Simulation summary

1. amorphous In-Ga-Zn oxide (In:Ga:Zn = 4:1:1), O atom (bonded to 3 In; 3.25 Å from the defect) at an O vacancy holding one H (charge -1; as H on metal; the missing O was bonded to 1 In and 2 Ga; nearest metals Zn at 1.7 Å, In at 1.8 Å, In at 2.3 Å, In at 2.4 Å and Ga at 3.5 Å): HSE06 on r²SCAN geometries (remark: such values missed their lab check; a learned potential made the glass; metals trap two of the electrons, and in HSE06 such forms are almost never as stable as charge +1) oxygen-17 quadrupolar coupling C_Q 5.49 MHz
2. 4H-SiC (P63mc), Cl on C's site next to a vacancy of C, on the quasi-cubic site of C and the quasi-cubic site of C, net spin 0 μB at charge +3 and 1 μB at charge +2, in a metastable form at charge +3: r2SCAN (remark: such barriers missed their lab check, and real ones can be far lower) ΔE_b for e⁻ capture (Marcus), initial charge state +3 1.00 eV, ΔE_b for hole capture, q = +2 (classical, from potential energy curves along the configuration coordinate) 0.00 eV, hole capture barrier from Marcus theory (initial charge state +2) 0.00 eV
3. Ta2C (tantalum hemicarbide) (P-3m1): r2SCAN formation energy per atom -0.7 eV per atom [measured: Ta2C (hexagonal): formation enthalpy = -202.9 kJ/mol, or -0.701 eV/atom (298 K)]
4. wurtzite AlN with Gd on 8.33% of the cation sites, (0001) film at -2% biaxial strain, one quasi-random Al44Gd4N48 cell: LDA (remark: the same calculation in r2SCAN+rVV10 missed its lab check) thickness coupling coefficient kt² 5.2 %
5. amorphous InGaZnO4, O atom (bonded to 1 In and 3 Zn; 3.37 Å from the defect) at an O vacancy (charge 0; the missing O was bonded to 1 In, 1 Ga and 2 Zn; nearest metals Ga at 1.5 Å, Zn at 1.7 Å, In at 2.3 Å, Zn at 2.6 Å and Zn at 3.3 Å): HSE06 on r²SCAN geometries (remark: such values missed their lab check; a learned potential made the glass; the sign means little, as η is near 1) oxygen-17 quadrupolar coupling C_Q -2.01 MHz
6. gaseous RhCp(CO)(N2), name: carbonyl(cyclopentadienyl)(dinitrogen)rhodium: B2GP-PLYP-D3(BJ)//ωB97X-D3(BJ) (remark: not checked against measurements) ionization energy without geometry relaxation 7.27 eV, adiabatic ionization potential 7.13 eV, adiabatic electron affinity for forming the anion as weakly bound fragments 0.51 eV, vertical electron detachment energy of the weakly bound anionic fragment complex 2.20 eV
7. bare Si(001)-2×1, band of the antisymmetric deformation of GeH3 bonded to Ge (2 modes per cell) at the reacting site after the step GeH4(g) → GeH3* + H* (at neighbouring atoms of two dimers in one row (bare Si and bare Ge)), cell covering 2.4 square nanometres: r²SCAN+rVV10 (remark: not checked against measurements; this method's intensities are noisy on Si and Ge, and weak ones by twofold or more; the product may have lower forms) IR band intensity per simulation cell (electric field along the surface normal) 2.3 km/mol
8. sinoite (disilicon dinitride oxide), silicon-site indium, μ_i = μ_i(pure element) for every species: r²SCAN with HSE06 band edges (remark: not converged with the cell's size; not checked against measurements) formation energy with the Fermi level at midgap 4.38 eV, preferred defect charge q with the electron chemical potential at mid-gap -1 e
9. gas-phase dissociation ZnEt(SMe) → Zn(SMe) + C2H5: B2GP-PLYP-D3(BJ)//ωB97X-D3(BJ) (remark: not checked against measurements) BDE(0 K) 2.77 eV
10. surface decomposition of MoOBr2* to MoBr2* + O* on the Si termination of Mo3Si(110): r²SCAN+rVV10//rev-vdW-DF2 (remark: this method puts whole depositions too far uphill) reaction energy with each species adsorbed separately 0.18 eV
11. the aqueous cleavage of the Si-O bond of Si(OSiH3)2(OCH3)-OSiH3 (a cluster model of SiO2) by water, 3 further explicit waters, in pure water, associative path: ωB97M-V/SMD//B3LYP-D4 (remark: this method missed its lab check) E_el(INT3, adduct) − E_el(separated reactants) 8.7 kJ/mol, E(adduct INT4) − E(separated reactants) 9.7 kJ/mol, electronic energy of the fourth transition state (Si–O bond breaking) with respect to the isolated reactants 10.3 kJ/mol, electronic energy change from the isolated reactants to the product complex -28.2 kJ/mol
12. 5-layer stack of H-MoTe2 in AbA BcB CaC AbA BcB stacking, stacking written from the bottom layer up, anion sites capitalized: r²SCAN+rVV10 (remark: not checked against measurements) CBM energy at 0.60 of the distance from Γ to K, referenced to the top-surface vacuum level -4.114 eV, layer 1 character of the conduction-band minimum (bottom layer = 1) 30 %, layer 2 character of the conduction-band minimum (bottom layer = 1) 41 %, layer 3 character of the conduction-band minimum (bottom layer = 1) 22 %, layer 4 character of the conduction-band minimum (bottom layer = 1) 7 %, layer 5 character of the conduction-band minimum (bottom layer = 1) 1 %
13. InP (indium(III) phosphide) (F-43m), Sb on P's site at the coherent twin boundary on (111), rotational twin, 0 charge state, energy at its bulk site set to zero: HSE06 on r²SCAN geometries (VASP) (remark: not checked against measurements) E_site at d = 1.3 Å from the fault center (cation-face side, hexagonal layer) -0.002 eV, relative energy of the site in a cubic-stacked layer 2.1 Å from the fault centre towards the anion-terminated face -0.001 eV
14. IrAl (Pm-3m), Co on Al's site at the antiphase boundary on (110), 1/2[1-11] shift, after a sideways translation away from the ideal geometry: RPBE on r²SCAN geometries (remark: not checked against measurements; the reference site may not be converged; a structure wasn't relaxed in its final electronic state) ΔE_seg (site adjacent to the fault plane, nearest position, negative = segregation favored) 0.382 eV, segregation energy at the lowest-energy site near the fault (negative = bound) 0.252 eV
15. Mn-doped Σ5 (210)[001] symmetric tilt grain boundary in fcc Cu, solute in place of Cu, solute density per area 7.0 nm⁻²: PBEsol + Landauer transport (remark: the same calculation in r2SCAN missed its lab check on pure metals' clean boundaries; what a magnetic solute adds depends strongly on the functional; may not be converged) RA_↑ 0.419 fΩ m², spin-down specific resistance 1.06 fΩ m²
16. hydroxylated monoclinic ZrO2(-111) with 4.5 bridging OH nm⁻², reaction O-H* + Ru(tmm)(CO)3 → O-Ru(CO)3(tmm·H)* (Ru(tmm)(CO)3 = tricarbonyl(trimethylenemethane)ruthenium) at a full inhibitor layer of aniline (bound by aniline + OH* → C6H6N* + H2O; 2.3 per nm²), cell footprint 1.33 nm²: rev-vdW-DF2//r²SCAN+rVV10 (remark: not checked against measurements; from a constrained structure, not a true saddle; the true top may be higher) transition-state level, with the zero of energy at the separated reactants 1.08 eV, activation energy from the adsorbed state 1.78 eV, change in transition-state energy on inhibition, inhibited minus uninhibited, most favourable site on each surface 0.69 eV
17. amorphous SiO2 with a surface OH density of 4.1 nm⁻², band of the bend of OH bonded to Si (mixed with the Si-O stretch of OH bonded to Si; motion of the slab's own bonds; the lower in wavenumber of 2 such; one mode per cell) at the reacting site before the step O-H* + SiH2I2 → O-SiH2I* + HI, cell covering 1.5 square nanometres: r²SCAN+rVV10 (remark: not checked against measurements; one small patch, and a learned potential made the glass; less sure, as it couples to atoms that were held) IR band intensity per simulation cell (electric field along the surface normal) 20 km/mol
18. gas-phase dissociative ionization e⁻ + ZnCl(NEtMe) → Zn(NEtMe)⁺ + Cl + 2 e⁻: r²SCAN-D4//ωB97X-D3(BJ) (remark: not checked against measurements) thermodynamic threshold (T = 0 K) 11.65 eV
19. reaction NH* + O* → OH* + N* on Si-terminated CoSi2(111) precovered with 16.1 Si per nm², 1.12 nm² of surface per periodic cell: harmonic transition-state theory on RPBE//rev-vdW-DF2 (remark: the surface itself rearranges) log10 of the backward rate constant in site⁻¹ s⁻¹ at 300 °C and unit coverages 6.7
20. additional copper atom in an amorphous Si-rich SiN:H matrix with 13 atomic percent hydrogen, charge state 0, averaged over cells: r2SCAN (remark: not checked against measurements; the glass is a bond-switching model; the guest binds to a flaw of the glass in some cells) effective migration barrier over 10 Å, measured from the lowest site 1.41 eV
21. amorphous mixed oxide of indium, gallium and zinc in the atomic proportions 3:1:2, O atom (bonded to 1 Ga and 3 Zn at 1.97 to 2.04 Å), defect-free, melt-quenched sample 2: r²SCAN with semicore states (remark: such values missed their lab check; a learned potential made the glass) oxygen-17 quadrupolar coupling C_Q -2.14 MHz
22. entrance-channel complex for gas-phase formation of BBr2SiH2Br from BBr3 and SiH2 by insertion, calculated as a singlet: PBE0-D3(BJ)//ωB97X-D3(BJ) (remark: not checked against measurements) enthalpy relative to the separated reactants at 298 K -112.1 kJ/mol
23. 2×1-reconstructed Si0.5Ge0.5(100) surface, one H per dimer atom, after 6.5 H per square nanometre are replaced by I, reaction H(surface) + HI(g) → I(surface) + H2(g), simulation cell with a 1.23 nm² cross-section parallel to the surface: RPBE//r²SCAN+rVV10 (remark: r2SCAN+rVV10 missed its lab check on metals; one random arrangement of the alloy) integral reaction energy at this coverage, averaged from zero coverage -0.46 eV, mean reaction energy between 4.9 nm⁻² and this coverage -0.03 eV
24. bulk Ge (Fd-3m) containing Al_Ge defects at a site fraction of 1.56% (6.8×10²⁰ cm⁻³), periodic charge-neutral doping, pristine r2SCAN lattice constants, SOC not included, using the L-valley conduction band edge: r2SCAN (remark: not checked against measurements) band velocity renormalization v/v_undoped at the Fermi surface (corrected for Brillouin-zone folding) 0.99, fraction of spectral weight remaining in the unfolded band at the Fermi surface (FS) 96 %, contribution of aluminum orbitals to the band on the Fermi surface (FS) 1.6 %, percentage contribution of the replaced atom to the undoped band at the Fermi level 1.6 %